DFT results

Within r2SCAN and HSE06, InRuO4 in P2/c is found to have a static k value of 19.1.
Within PBEsol+U, EuIr<sub>4</sub>In<sub>2</sub>Ge<sub>4</sub> in I-42m, tetragonal is found to have a static k value of 38.4.
Ag<sub>3</sub>VSe<sub>2</sub>S<sub>2</sub> in Cmm2, orthorhombic (at 300 K) was studied in r2SCAN+rVV10, where its phonon frequency below which 50% of the heat is carried for a grain size of 100 nm equals 22 1/cm and its phonon frequency below which 90% of the heat is carried for a grain size of 100 nm equals 56 1/cm.
Within r²SCAN, PdP<sub>2</sub> in C2/c, monoclinic is found to have a volume of 16.9 A^3/atom.
Within r2SCAN+U, MnSeO4 in Cmcm (at 600 K) is found to have a phonon frequency at which cumulative κ<sub>lat</sub> reaches 50% of the total of 65 1/cm and a phonon frequency at which cumulative κ<sub>lat</sub> reaches 90% of the total of 190 1/cm.
Within r²SCAN, anhydrite III (CaSO<sub>4</sub>) in P6<sub>2</sub>22, hexagonal is found to have a maximum e<sub>33</sub> over all directions of 0.00 C/m², a longitudinal d<sub>max</sub> of 0.0 pC/N, a maximum piezoelectric strain constant in shear of 0.9 pC/N, an abs(d<sub>h</sub>) of 0.0 pC/N, a max. longitudinal piezo voltage constant g of 0.0 mV m/N and a max. thickness-mode k² of 0.0 %.
Hf2TiO6 in P42/mnm was studied in r²SCAN, where its largest ω<sub>LO</sub> among the polar modes equals 753 1/cm.
Holes in BaSrZn2O2Te2 in P3m1 was studied in r2SCAN + SOC, where its S at carrier concentration 1e+18 cm⁻³ and T = 300 K equals 429 μV K⁻¹, its S at carrier concentration 1e+19 cm⁻³ and T = 300 K equals 238 μV K⁻¹, its S at carrier concentration 1e+20 cm⁻³ and T = 300 K equals 88 μV K⁻¹ and its S at carrier concentration 1e+21 cm⁻³ and T = 300 K equals 22 μV K⁻¹.
Within r²SCAN, WO<sub>2</sub>(SeO<sub>3</sub>) in Cc, monoclinic (remark: signs depend on the cell's orientation) is found to have a linear electro-optic coefficient r<sub>51</sub> of -6.61 pm/V, a linear electro-optic coefficient r<sub>21</sub> of 4.84 pm/V, a linear electro-optic coefficient r<sub>62</sub> of 4.52 pm/V and a linear electro-optic coefficient r<sub>42</sub> of -1.01 pm/V.
Within r²SCAN, V<sub>3</sub>Sb<sub>2</sub>S<sub>6</sub> in P6<sub>3</sub>/mcm, hexagonal is found to have a max. phonon frequency of 456 1/cm, a first moment of the normalized phonon density of states of 247 1/cm, a Θ<sub>D</sub> from the first moment of the phonon DOS of 474 K, a maximum phonon gap of 10 1/cm, a zero-point energy (ZPE) of 45.9 meV/atom and a specific isochoric heat capacity c<sub>v</sub> at T = 298 K of 0.406 J g⁻¹ K⁻¹.
SrGeO<sub>3</sub> in P2<sub>1</sub>2<sub>1</sub>2<sub>1</sub>, orthorhombic was studied in r²SCAN (remark: signs depend on the cell's orientation), where its second-order nonlinear coefficient d<sub>14</sub> equals -0.38 pm/V.
Within r2SCAN + SOC, n-type conduction in weberite-type La<sub>3</sub>TaO<sub>7</sub> in Cmcm, orthorhombic is found to have a (PF/τ)_max (300 K) of 11 ×10¹⁰ W/(m K² s), a (PF/τ)_max (600 K) of 18 ×10¹⁰ W/(m K² s) and a (PF/τ)_max (900 K) of 23 ×10¹⁰ W/(m K² s).